Calculated properties

[r2SCAN] triclinic LaSbF₈ (P1̄): magnetic moment = 0.00 μB per atom
[r2SCAN] Na2ZnCoO4 (Pc): magnetic moment = 0.00 μB per atom
[r2SCAN] C14 WBe2 (P63/mmc): magnetic moment = 0.00 μB per atom
[r2SCAN] orthorhombic Tl₂Ba₄Cu₂O₉ (Pmmm): magnetic moment = 0.00 μB per atom
[HSE06] tetragonal CuAlSiSe₄ (I4̄): magnetic moment = 0.00 μB per atom
[PBE] cubic CaErNi₄ (F4̄3m) (remark: 4f moments left out): magnetic moment = 0.00 μB per atom
[PBE] hexagonal Zr₃Nb₂Si₃ (P6₃/mcm): magnetic moment = 0.00 μB per atom
[r²SCAN+rVV10] CsBeAlAs2 (I-4m2): magnetic moment = 0.00 μB per atom
[r2SCAN] Na3CuF5 (C2/c) (remark: the magnetic order is undecided): magnetic moment = 0.11 μB per atom
[r2SCAN] rhombohedral Sr₃Os₂O₉ (R3̄m): magnetic moment = 0.00 μB per atom
[r2SCAN] cubic Na₆O(SO₄)₂ (Fm3̄m): magnetic moment = 0.00 μB per atom
[r2SCAN] CuPdS2 (Pmna): magnetic moment = 0.00 μB per atom
[r2SCAN] cubic KFe₄Bi₁₂ (Im3̄): magnetic moment = 0.58 μB per atom
[r2SCAN] orthorhombic silver nitrate (Pnma): magnetic moment = 0.00 μB per atom
[r²SCAN+U] rhombohedral Mn₄O₇ (R3̄): magnetic moment = 0.00 μB per atom
[r²SCAN+rVV10] rhombohedral Lu₂CuSe₃Cl (R3m): magnetic moment = 0.00 μB per atom
[r2SCAN] double perovskite Cs₂LiLuCl₆: magnetic moment = 0.00 μB per atom
[r2SCAN] tetragonal tantalum borate (I4₁/a): magnetic moment = 0.00 μB per atom
[r2SCAN] UIrO6 (R-3): magnetic moment = 0.00 μB per atom
[r2SCAN] orthorhombic thallium(I) orthovanadate (Ama2): magnetic moment = 0.00 μB per atom
[r2SCAN] orthorhombic Cr₃IrO₆F₂ (Cmmm): magnetic moment = 0.58 μB per atom
[r2SCAN] rhombohedral rubidium iodate (R3m): magnetic moment = 0.00 μB per atom
[r²SCAN+U] trigonal Ra₂MnSiO₆ (P3̄m1): magnetic moment = 0.00 μB per atom
[r2SCAN] ScMoOs2B2 (P-62m): magnetic moment = 0.00 μB per atom
[PBE] Gd2HfO4Te (P4/mmm): magnetic moment = 0.00 μB per atom
[PBE] hexagonal MnNiAs (P6₃mc): magnetic moment = 1.33 μB per atom
[HSEsol] BaAg2Se2 (P-3m1): magnetic moment = 0.00 μB per atom
[PBE] cubic aluminum antimonide (Pa3̄): magnetic moment = 0.00 μB per atom
[r2SCAN] Rb2CuAgC4 (I4/mmm): magnetic moment = 0.00 μB per atom
[r²SCAN+rVV10] monoclinic PdIF (Pc): magnetic moment = 0.00 μB per atom
[HSE06] tetragonal titanium orthosilicate (I4₁md): magnetic moment = 0.00 μB per atom
[r2SCAN] rhombohedral SrBiFe₂O₆ (R3̄): magnetic moment = 0.40 μB per atom